compound & case & functional & remark & quadrupole coupling C_Q of ¹⁷O [MHz] \\
\hline
amorphous ternary oxide containing gallium and zinc in a mole ratio of 2 to 1 & O atom (bonded to 2 Ga and 1 Zn; 3.99 Å from the defect) at interstitial H (charge -1; as a hydroxyl; nearest metals Ga at 2.5 Å, Ga at 2.5 Å, Ga at 2.6 Å, Ga at 3.0 Å and Ga at 3.1 Å) & LAK on r2SCAN geometries & such values missed their lab check; a learned potential made the glass; metals trap two of the electrons; includes a lasting rearrangement of the glass & 4.54 \\